Calculations on fcc Cu (under an applied pressure of 9 GPa) with ADP (force field) yield an enthalpy relative to hcp of -5.720 meV/atom.

With PET-MAD-S 1.6 (machine-learned potential), we obtain for Y (Fm-3m) (under an applied pressure of 6 GPa) an enthalpy relative to hcp of 32.87 meV/atom.